Simulation summary

Formula  Space group  Case  Functional  Remark  Surface energy [J/m²]
CuMgHg₂GaTe₅  C2, no. 5  (0 5 1) surface plane  r2SCAN  -  0.27
La₂BiSbO₄Se₂  Amm2, no. 38  (0 1 1) surface plane  r2SCAN  -  0.72
wurtzite GaSb  -  (101̄2) surface plane  r²SCAN+rVV10  may be polar  0.82
In₄GaN₅  P2₁, no. 4  (1 0 1) surface plane  r²SCAN+rVV10  -  1.78